Calculated properties

1. an extra N atom in amorphous Ru72B28, in one cell, at the highest saddle of the easiest endless path, with nearby atoms Ru 1.90, Ru 1.92, Ru 2.00, Ru 2.03, B 2.05 Å away, without zero-point energy: r²SCAN (remark: not checked against measurements; for H in metallic glasses such barriers are mostly above the measured ones; a learned potential made the glass) permeation activation energy (per atom, referenced to gas-phase N₂) 1.95 eV
2. added fluorine atom in amorphous Ta₃₆Si₁₄N₅₀, averaged over cells, excluding ZPE: r²SCAN (remark: not checked against measurements; a cell of the glass isn't fully settled; the settled glass's own saddles weren't calculated, which makes the barrier unsure; for H in metallic glasses such barriers are mostly above the measured ones; a learned potential made the glass) permeation activation energy (per atom, referenced to gas-phase F₂) -1.36 eV